DFT results

W3Ag (space group Pm-3m), Nb substituting for W, 1 in 24
functional: HSE06
density of states within about 0.4 eV of the Fermi energy: 0.462 states/eV per atom

LaPtGeSi (space group P21/m), Pb substituting for Ge, 1 in 8
functional: r2SCAN
substitutional energy: 0.9 eV

Yb₂Si₂O₇ (ytterbium disilicate), (110)-oriented slab, about 11 Å thick, with Se for the outermost O
functional: PBEsol
remark: 4f levels left out
VBM depth below vacuum: 6.6 eV

GaAsO4 (space group C2221), (110) surface, 5.0 Å film
functional: PBEsol+D3(BJ)
VBM depth below vacuum: 8.2 eV

L12 Pt₃Cr (space group Pm3̄m), arsenic substitutional on chromium (As(Cr)), 1 in 8
functional: BEEF-vdW
density of states within about 0.4 eV of the Fermi energy: 1.141 states/eV per atom
spin polarisation near the Fermi level: 51.69 %
net spin magnetisation per cell: 20.65 μB
maximum site-projected spin moment: 2.891 μB

BiInTlLaSe₄ (space group P2/m)
functional: LDA
remark: doubtful: the gap is so narrow that the bands may be crossed or inverted
computed E_gap: 0.1 eV

nickel hydride (Ni₂H) (space group P3̄m1), neutral interstitial carbon (Cᵢ), 27-atom cell
functional: AM05
density of states within about 0.4 eV of the Fermi energy: 1.054 states/eV per atom
net spin magnetisation per cell: 0.004 μB
maximum site-projected spin moment: 0.001 μB

Li4H16As3PC4O12 (space group P1)
functional: r²SCAN+rVV10
volume per atom: 10 Å3/atom

hafnium tantalum tin selenide (Hf₂TaSn₂Se₁₀) (space group C2/m), nanosheet, 1 layer
functional: rVV10
density of states within about 0.2 eV of the Fermi energy: 0.187 states/eV per atom

CoGe (cobalt monogermanide) (space group Pnma), (100) slab, 13.4 Å film
functional: BEEF-vdW
remark: doubtful: it includes the strain energy of another functional's geometry
E_surf: 2.0 J/m2

Pb₃MgS₃Se (space group Cm), (010) slab, 4.1 Å film
functional: r2SCAN
E_surf: 0.2 J/m2

Ga₅N₂P₃ (space group Imm2), (100) slab, 7.1 Å film
functional: r2SCAN
E_surf: 0.8 J/m2

Ba3NF3 (space group P21/m)
functional: PET-MAD-S 1.6 (machine-learned potential)
volume per atom: 23 Å3/atom

Zr2Se3Te, sheet
functional: r2SCAN
VBM depth below vacuum: 5.4 eV

Mg₃SiGe (space group Pmc2₁)
functional: HSE06
remark: doubtful: it includes the strain energy of another functional's geometry
excess enthalpy over a mechanical mixture of P4/mbm Mg₃Si₂ and P4/mbm Mg₃Ge₂: 3.050 meV per atom

IrRb₂O₂F₄ (space group C2/m), selenium substitutional on oxygen (Se(O)), 1 in 8
functional: r2SCAN
substitutional energy: 2.3 eV